First-principles data

Crystal	Space group	System	Theory	Remark	Energy of formation [eV]
GaCo₂Cr	P4/mmm, #123	neutral H at an interstitial site (Hᵢ), 32-atom cell, from the pure elements	MACE-MPA-0 (machine-learned potential)	-	-0.17
AlWTa₂C₂	P3m1, #156	neutral W vacancy (V_W) (6-fold site), 48-atom cell, from the pure elements	GGA-PBEsol	-	0.39
Ga₂In₄PdLa	P4/mmm, #123	neutral O at an interstitial site (Oᵢ), 32-atom cell, from the pure elements	r²SCAN	-	-2.66
MgLiN	F4̄3m, #216	neutral Li vacancy (V_Li), 48-atom cell, from the pure elements	HSE	doubtful: it includes the strain energy of another functional's geometry	2.73
AuRhHf₄	P4/mmm, #123	neutral Hf antisite on the Rh site (Hf_Rh), 24-atom cell, from the pure elements	GGA-PBEsol	-	3.37
CdHg2ZnTe4	P1	neutral Cd-on-Hg antisite (site 1 of 2), 32-atom cell, from the pure elements	HSE	doubtful: it includes the strain energy of another functional's geometry	-0.64
Zr3TiTe8	C2/m	neutral F interstitial, 24-atom cell, from the pure elements	rVV10	-	-2.18
Li₃HTeO₄	P2₁/m, #11	neutral Li antisite on the Te site (Li_Te), 36-atom cell, from the pure elements	rVV10	-	4.46
Ga₃InP₃Sb	Pmm2, #25	neutral Sb antisite on the In site (Sb_In), 32-atom cell, from the pure elements	HSE	doubtful: it includes the strain energy of another functional's geometry	1.65
Sc3InAl2N6	C2/m	neutral N vacancy (next to 3 Al and 3 Sc), 36-atom cell, from the pure elements	r2SCAN+D3(BJ)	-	4.67
Ir₃Mn	I4/mmm, #139	neutral B at an interstitial site (Bᵢ), 32-atom cell, Ir-rich	r2SCAN+rVV10	doubtful: it includes the strain energy of another functional's geometry	0.95
Ba₂P₇I	P2₁/m, #11	neutral Ba vacancy (V_Ba) (next to 1 I and 10 P), 40-atom cell, from the pure elements	GGA-PBEsol	-	5.54